Computed values

Calculations on a Zn atom (neighbours O at 1.92, 1.96, 2.04 and 2.21 Å; nearest metal Zn at 2.87 Å; 3.07 Å from the defect) at an O vacancy (charge +2; the missing O was bonded to 2 In and 2 Zn; nearest metals Zn at 2.3 Å, Zn at 3.1 Å, In at 3.1 Å and In at 3.2 Å) in low-density amorphous InGaZnO<sub>4</sub> (5.24 g/cm³) with DFT-r2SCAN (remark: not checked against measurements; a learned potential made the glass; without the cell's charged background, about 0.2 eV higher per unit of positive charge; with the core hole its sign may differ) yield an initial-state Zn 1s binding energy relative to the average for zinc in the defect-free film of 0.03 eV and an initial-state Zn 1s core-level shift (CLS) from the same atom's binding energy in the pristine structure of -0.77 eV.